a single Mo adatom on Ru(0001) with Si in a quarter of its top layer
functional: DFT-PBEsol
remark: the added element's arrangement is assumed
shortest distance to an Ru atom at the most stable adsorption site: 2.27 angstrom
vertical distance above the outermost atom of the clean surface, at the minimum-energy site: 1.49 angstrom
Bader charge at the most stable site: 0.35 e
absolute Hirshfeld spin moment of the adatom at its most stable site: 0.00 μ_B